Simulation summary

Q: What does DD-r2SCANH give for cubic NaMgIrH₆ [F-43m]?
A: The calculated widest band gap in the vicinity of the Fermi level is 5.499 eV and the calculated energy separation between the highest filled and lowest empty states is 5.499 eV.

Q: What does r2SCAN+D3(BJ)-ATM give for V_K⁰ (site 2 of 2) in rhombohedral K₂ScTlBr₆ [R3] (supercell size: 30 atoms)?
A: The calculated widest band gap in the vicinity of the Fermi level is 2.825 eV and the calculated energy separation between the highest filled and lowest empty states is 0.284 eV.